Computed values

1. CH3C(C)CCH adsorbed on Ru(0001): rev-vdW-DF2 shortest interfacial C–Ru bond, adsorbate C to surface Ru 2.01 Å, longest C-C bond length in the adsorbate 1.50 Å, maximum C-H bond length within the adsorbate 1.10 Å